{"formula": "an O vacancy with 2 N in place of 2 O beside it near the interface of monoclinic HfO2(001) on amorphous SiO2", "case": "0.2 Å into the monoclinic HfO2 from interface 1", "xc": "DFT-HSE06", "remark": "one site in one model; involves a charge at which two N have bonded as N2 or its anion; the defect moves or rebonds away from this site; includes a wider rearrangement of the stack; its depth differs with its charge; this method missed its lab check", "thermodynamic transition level ε(+6/+2) referenced to the valence band maximum of monoclinic HfO2 [eV]": 2.37}